Calculated properties

With harmonic transition-state theory on RPBE//rev-vdW-DF2, we obtain for the reaction Hf(CH3O)(MeCp)2(NH)* + H* → Hf(MeCp)2(NH)* + CH3OH* on Hf/N-terminated HfN(100) (remark: an adsorbate's ring lies on the surface, and has nearly left its metal; a much lower path may exist; only an estimate, as no saddle converged) a log10 kb (s⁻¹ per site, unit coverages) at 300 °C of 6.0.
Calculations on the reaction Rh(EtCp)(chd)* → Rh(cyclo[C(CHCH3)CHCHCHCH])(chd)* + H* on Rh(111) (chd: 1,3-cyclohexadiene) with harmonic transition-state theory on r²SCAN+rVV10//rev-vdW-DF2 (remark: the same calculation in rev-vdW-DF2 missed its lab check on barriers; an adsorbate's ring lies on the surface, and has nearly left its metal; the slab's lower magnetic state isn't used) yield a log10 kb (s⁻¹ per site, unit coverages) at 300 °C of -9.6.
With harmonic transition-state theory on RPBE//rev-vdW-DF2, we obtain for the reaction SiH3CH3* → CH3* + SiH3* on Co/Si-terminated CoSi(100) precovered with 13.7 Si per nm² (1.17 nm² cell) a log10 kb (s⁻¹ per site, unit coverages) at 300 °C of -16.8 and a log10 of the fraction of gas-phase collisions with the surface that lead to reaction at 300 °C of -22.7.
Calculations on the reaction Cu(cyclo[CH2CH2CHCHCH2CHCHCH])(hfac)* → Cu(hfac)* + cyclo[CH2CH2CHCHCH2CHCHCH]* on Al/Cu-terminated η2-CuAl(001) (axes b < c < a) (hfac: hexafluoroacetylacetonate) with harmonic transition-state theory on RPBE//rev-vdW-DF2 (remark: no saddle, and the path may rise further) yield a log10 kb (s⁻¹ per site, unit coverages) at 300 °C of 11.3.
With harmonic transition-state theory on optB88-vdW//rev-vdW-DF2, we obtain for SiH3Cl* → SiH3* + Cl* on the Si-terminated tetragonal MoSi2(112) surface with 1.8 C6H6/nm² preadsorbed (lateral cell area: 1.65 nm²) (remark: the same calculation in rev-vdW-DF2 missed its lab check on clean surfaces' barriers; an adsorbed state may be short-lived) a log10 kb (s⁻¹ per site, unit coverages) at 300 °C of -0.9.
Calculations on the splitting of adsorbed SiH2Cl2 into adsorbed SiHCl2 and one hydrogen adatom on Si-terminated Mo3Si(110) with silicon predeposited at an areal density of 8.9 atoms/nm² (lateral cell area: 1.35 nm²) with harmonic transition-state theory on RPBE//rev-vdW-DF2 yield a log10 kb (s⁻¹ per site, unit coverages) at 300 °C of -0.7 and a log10 of the fraction of gas-phase collisions with the surface that lead to reaction at 300 °C of -11.6.
Calculations on the surface reaction N2O(ads) → N2(ads) + O(ads) on Mo(110) precovered with 2.3 ethylcyclopentadienyl groups per nm² (lateral cell area: 1.75 nm²) with harmonic transition-state theory on rev-vdW-DF2 (remark: this method missed its lab check on clean surfaces' barriers) yield a log10 kb (s⁻¹ per site, unit coverages) at 300 °C of -11.8 and a log10 of the probability of reaction per impinging gas molecule at 300 °C, provided the layer does not block it of 0.0.
With harmonic transition-state theory on RPBE//rev-vdW-DF2, we obtain for the reaction Al(Me-amd)(CH3)2* → Al(CH3)2* + Me-amd* on Al/Cu-terminated θ-CuAl2(101) (Me-amd: N,N'-dimethylacetamidinate) a log10 kb (s⁻¹ per site, unit coverages) at 300 °C of 9.4 and a log10 of the fraction of gas-phase collisions with the surface that lead to reaction at 300 °C of -10.1.
Calculations on the reaction (Cp)* → cyclo[CCHCHCHCH]* + H* on Ni-terminated δ-Ni2Si(100) (axes b < a < c) precovered with 15.3 Si per nm² (lateral cell area: 1.05 nm²) with harmonic transition-state theory on optB88-vdW//rev-vdW-DF2 (remark: the same calculation in rev-vdW-DF2 missed its lab check on clean surfaces' barriers; the barrier may be too high, as the path starts above the reactants' lowest state) yield a log10 kb (s⁻¹ per site, unit coverages) at 300 °C of 0.5.
With harmonic transition-state theory on RPBE//rev-vdW-DF2, we obtain for the decomposition of *Br2 to 2 *Br over tetragonal WSi2(112) with silicon termination (remark: no saddle, as the path falls straight to the products; a reactant or product has no intact minimum) a log10 kb (s⁻¹ per site, unit coverages) at 300 °C of -11.0.
Calculations on the surface reaction Ir(cyclo[CCHCHCHCH])(CO)2_ads → Ir(CO)2_ads + cyclo[CCHCHCHCH]_ads on Ir(100) with harmonic transition-state theory on rev-vdW-DF2 (remark: this method missed its lab check on barriers) yield a log10 kb (s⁻¹ per site, unit coverages) at 300 °C of 10.5.
With harmonic transition-state theory on rev-vdW-DF2, we obtain for the reaction Al(Cp)* → Al* + (Cp)* on Al-terminated NiAl(100) (remark: this method missed its lab check on barriers; the barrier may be far too high, as the path may not begin at the reactant's lowest pose) a log10 kb (s⁻¹ per site, unit coverages) at 300 °C of -0.5 and a log10 of the fraction of gas-phase collisions with the surface that lead to reaction at 300 °C of 0.0.
With harmonic transition-state theory on r²SCAN+rVV10//rev-vdW-DF2, we obtain for the reaction TiCpCl3* → Ti(cyclo[CCHCHCHCH])Cl3* + H* on Si/Ti-terminated C54-TiSi2(131) (axes a < b < c) (remark: the same calculation in rev-vdW-DF2 missed its lab check on barriers; an adsorbate's ring lies on the surface, and has nearly left its metal; close to its periodic image, so may depend on the cell's size; the barrier may be too low, as DFT didn't follow the whole path; a much lower path may exist; it probably has a faster way to split) a log10 kb (s⁻¹ per site, unit coverages) at 300 °C of -2.1.
Calculations on the reaction SiHN(C(CH3)(NCH(CH3)2))(CH(CH3)2)* → SiN(C(CH3)(NCH(CH3)2))(CH(CH3)2)* + H* at the Ni/Si-terminated NiSi(010) surface, with lattice constants b < a < c with harmonic transition-state theory on optB88-vdW//rev-vdW-DF2 (remark: the same calculation in rev-vdW-DF2 missed its lab check on barriers; the surface itself rearranges) yield a log10 kb (s⁻¹ per site, unit coverages) at 300 °C of 4.6.
With harmonic transition-state theory on RPBE//rev-vdW-DF2, we obtain for the reaction SiH2I2* → SiH2I* + I* on Si-terminated IrSi(011) (axes b < a < c) precovered with 7.6 Si per nm² (1.57 nm² cell) (remark: the surface itself rearranges; DFT didn't follow the whole path) a log10 kb (s⁻¹ per site, unit coverages) at 300 °C of 1.9.
With harmonic transition-state theory on RPBE//rev-vdW-DF2, we obtain for iodine transfer from SiH2I* to the Sc/Si-terminated ScSi(010) surface (c < a < b axis convention) to give SiH2* and I* a log10 kb (s⁻¹ per site, unit coverages) at 300 °C of 4.3.
Calculations on cleavage of SiH3CH3* into SiH2CH3* and H* on CsCl-structured RuSi(110) with Ru/Si termination and 14.4 preadsorbed Si per nm² (lateral cell area: 0.97 nm²) with harmonic transition-state theory on rev-vdW-DF2 (remark: this method missed its lab check on clean surfaces' barriers; the surface itself rearranges) yield a log10 kb (s⁻¹ per site, unit coverages) at 300 °C of 2.8.
Calculations on the reaction Al(EtCp)Cl* → Al(EtCp)* + Cl* on Al/Ru-terminated RuAl(110) with harmonic transition-state theory on rev-vdW-DF2 (remark: this method missed its lab check on barriers) yield a log10 kb (s⁻¹ per site, unit coverages) at 300 °C of 11.1.
With harmonic transition-state theory on r²SCAN+rVV10//rev-vdW-DF2, we obtain for the reaction Ti(CH3)Cl* → Ti(CH3)* + Cl* on Al-terminated Al3Ti(110) precovered with 5.7 Al(CH3) per nm² (lateral cell area: 1.4 nm²) (remark: the same calculation in rev-vdW-DF2 missed its lab check on clean surfaces' barriers; an adsorbed state may be short-lived; the layer has a lower arrangement that the search missed; the barrier may be too high, as the path starts above the reactants' lowest state; the layer rearranges into a higher form than its reference, and a lower one may exist; the search may have missed a lower arrangement of the layer) a log10 kb (s⁻¹ per site, unit coverages) at 300 °C of 6.8.
Calculations on the splitting of surface-bound Si2H6 into adsorbed SiH3SiH2 and one hydrogen adatom on the silicon-terminated (10-12) face of TaSi2 precovered with 7.9 bromine atoms per square nanometer (lateral cell area: 1.53 nm²) with harmonic transition-state theory on r²SCAN+rVV10//rev-vdW-DF2 (remark: the same calculation in rev-vdW-DF2 missed its lab check on clean surfaces' barriers; the surface itself rearranges; an adsorbed state may be short-lived; the layer has a lower arrangement that the search missed; the saddle has no imaginary mode on a rigid slab; the layer rearranges into a higher form than its reference, and a lower one may exist; may include a further rebuilding of the surface; DFT didn't follow the whole path) yield a log10 kb (s⁻¹ per site, unit coverages) at 300 °C of 8.5.
With harmonic transition-state theory on optB88-vdW//rev-vdW-DF2, we obtain for SiCl2I2(a) → SiCl2I(a) + I(a) on Ti5Si3(0001)-Si/Ti (remark: the same calculation in rev-vdW-DF2 missed its lab check on barriers; the program warned about an electronic state; it probably has a faster way to split; a reactant or product has no intact minimum) a log10 kb (s⁻¹ per site, unit coverages) at 300 °C of -7.4.
Calculations on SiFI2(a) → SiI2(a) + F(a) on CoSi2(110)-Co/Si with harmonic transition-state theory on r²SCAN+rVV10//rev-vdW-DF2 (remark: the same calculation in rev-vdW-DF2 missed its lab check on barriers; an adsorbate has partly split) yield a log10 kb (s⁻¹ per site, unit coverages) at 300 °C of 7.7.
Calculations on the conversion of surface-bound Al(CH3)3Cl and WO2Cl into surface-bound Al(CH3)2Cl and WO2(CH3)Cl on W(110) with harmonic transition-state theory on optB88-vdW//rev-vdW-DF2 (remark: the same calculation in rev-vdW-DF2 missed its lab check on barriers; only an estimate, as no saddle converged) yield a log10 kb (s⁻¹ per site, unit coverages) at 300 °C of 3.6.
With harmonic transition-state theory on RPBE//rev-vdW-DF2, we obtain for the surface reaction ZnI(ads) → Zn(ads) + I(ads) on Cu(111) (remark: no saddle was found on the path) a log10 kb (s⁻¹ per site, unit coverages) at 300 °C of 12.7.